Computed values

Formula	Case	Theory	Remark	Harmonic frequency [cm^-1]
α-cristobalite SiO2(101) with a single-silanol density of 4.9 nm⁻²	loss peak (mostly the O-H stretch of weakly hydrogen-bonded OH bonded to Si; the lower in wavenumber of 2 such) in the infrared difference spectrum (after less before, reacting groups only, field normal to the surface, 20 cm-1 line width) of the step O-H* + GaMe3 → O-GaMe2* + CH4, supercell cross-section 1.6 nm²	r²SCAN+rVV10	such values missed their lab check in r2SCAN+rVV10; the product may have lower forms	3697